Computed values

At the r2SCAN+rVV10 on rescaled r2SCAN geometries level, one C atom captured by the Ti monovacancy in AlTiN2 (space group I41/amd) (1-fold N-coordinated C, single Al-on-Ti antisite, off-lattice N host atoms) (remark: not checked against measurements; a site further from the vacancy may bind it more; the lone vacancy reconstructs, with one Al atom moved from its own site to a site of Ti) shows a binding energy Eb between the vacancy and the C interstitial (zero-point vibrations omitted, positive if binding is favourable) of 0.03 eV and a trapping energy of interstitial carbon at the vacancy (positive if trapping is favourable, including r2SCAN zero-point energy) of 0.03 eV.
According to DFT (r2SCAN), one C atom captured by the B monovacancy in ZrB2 (space group P6/mmm) (C at a site neighboring 3 B) (remark: not checked against measurements) has a binding energy Eb between the vacancy and the C interstitial (zero-point vibrations omitted, positive if binding is favourable) of 5.90 eV and an interstitial C–vacancy binding energy including zero-point energy (positive = attractive) of 5.95 eV.
At the RPBE on rescaled r2SCAN geometries level, C trapped at a vacancy of N in WN (space group Pm-3m) (C next to 4 W) (remark: not checked against measurements) shows a binding energy Eb between the vacancy and the C interstitial (zero-point vibrations omitted, positive if binding is favourable) of 1.11 eV and a trapping energy of interstitial carbon at the vacancy (positive if trapping is favourable, including r2SCAN zero-point energy) of 1.11 eV.
According to RPBE on rescaled r2SCAN geometries, C trapped at a vacancy in Ta (space group P42/mnm) (the lowest of the inequivalent Ta sites, C next to 7 Ta, host Ta displaced off the lattice sites) (remark: not checked against measurements; includes the vacancy's move to another kind of site) has a binding energy Eb between the vacancy and the C interstitial (zero-point vibrations omitted, positive if binding is favourable) of 0.38 eV and a trapping energy of interstitial carbon at the vacancy (positive if trapping is favourable, including r2SCAN zero-point energy) of 0.38 eV.